compound & case & theory & remark & In 3d core-level shift (CLS) from the mean In binding energy in the pristine film [eV] \\
\hline
InGaZnO$_{4}$ (amorphous, low density, 4.75 g/cm³) & In atom (neighbours O at 2.10, 2.17, 2.19 and 2.20 Å; H at 1.75 Å; nearest metal Ga at 2.95 Å; 1.75 Å from the defect) at interstitial H (charge -1; as H on metal; nearest metals In at 1.7 Å, Ga at 2.8 Å, Ga at 3.5 Å and Zn at 3.7 Å) & r2SCAN ΔSCF & not checked against measurements; a learned potential made the glass; usually not the lowest form at this charge; without the cell's charged background, about 0.2 eV higher per unit of positive charge & -0.59 \\